DFT results

Compound  Space group  Functional  Result
GeO₁₂Pb₂Se₄  No. 14  r²SCAN  cell volume per atom 14.7 A^3/atom
FRhS  No. 14  r²SCAN  46 component of the elastic stiffness tensor in Voigt notation -9.4 GPa